PBEsol+D3(BJ) gives trigonal AuSbO$_2$ [P3m1] (remark: doubtful) a mean electron mass of 0.90 m_e.
PET-OMat-S (machine-learned potential) gives rhombohedral CeHf [R$\bar{3}$m] a volume of 25 Å³/atom.
DFT-PBE gives 2H-copper aluminum oxide [P6$_3$/mmc] (under biaxial strain of -3.6% in the (0001) plane) a calculated band gap of 1.8 eV.
DFT-r2SCAN predicts that cubic IrSi$_2$ [Fm$\bar{3}$m] (-1.2% strain applied along the [001] axis) has a lowest optical phonon at the zone centre (negative if imaginary) of 271.0 cm⁻¹.
SevenNet-l3i5 (machine-learned potential) predicts that tetragonal TiRuPtAl [P4mm] has an elastic constant C44 of 74.50 GPa and a Poisson's ratio (Hill average) of 0.400.
EAM (force field) predicts that rhombohedral CoPtNi$_2$ [R$\bar{3}$m] (remark: without LO-TO splitting) has a top optical phonon of 298 cm-1.
DFT-r2SCAN predicts that Cd3SSe2 [R3] (+1% biaxial strain in the (0001) plane) has a hole mass (harmonic mean over directions) of 0.294 m_e, an energy relative to the unstrained cell of 1.150 meV/atom and a mean in-plane stress, positive in tension of 0.835 GPa.
DFT-PBEsol predicts that monoclinic Ga$_2$Al$_2$GeO$_8$ [C2/m] (+1% strain applied along the [001] axis) has a lattice constant a of 11.90 Å, a lattice constant b of 2.945 Å, a lattice constant c of 9.380 Å, a density of 4.879 g/cm³, a mean distance to the nearest neighbour of 1.847 Å and a shortest distance from Ga to its first shell of neighbours of 1.819 Å.
REBO (force field) predicts that a freestanding sheet of MoS$_2$ (molybdenum disulfide) (both in-plane lattice constants changed by +4%) (remark: without LO-TO splitting) has a top optical phonon of 489 cm-1.
DFT-PBE predicts that monoclinic In$_2$V$_2$O$_3$S$_3$ [C2] has a density of states within about 0.2 eV of the Fermi level of 0.408 states/eV per atom, a spin polarisation near the Fermi level of 85.75 % and a largest spin moment on one atom of 1.373 μB.
MACE-MPA-0 (machine-learned potential) gives Cs2PdI6 [I4/mmm] (+1% biaxial strain in the (001) plane, other dimensions held) (remark: without LO-TO splitting) a top optical phonon of 195 cm-1.
DFT-PBEsol gives rhombohedral Mn$_2$FeTe$_3$ [R$\bar{3}$c] a density of 7.998 g/cm³.
HSE06@PBE gives monoclinic SnO$_2$ (tin dioxide) [C2/c] a calculated band gap of 2.5 eV. In the lab, SnO2 (P42/mnm) shows a band gap of 3.5 eV (approximate).
EAM (force field) predicts that tetragonal WMoCuAl$_5$ [P4/mmm] (under biaxial strain of +0.8% in the (001) plane) has a volume of 16 Å³/atom.
DFT-PBE predicts that hexagonal ordered Mg$_{0.5}$Cd$_{0.5}$Se [P6$_3$mc] (with the lattice vectors of MgZnSe$_2$) has a mean distance to the nearest neighbour of 2.520 Å and a mean distance from the Cd site to its 4 nearest neighbours of 2.581 Å.
DFT (LDA) gives SrNbPS6 [P312] a volume of 22 Å³/atom.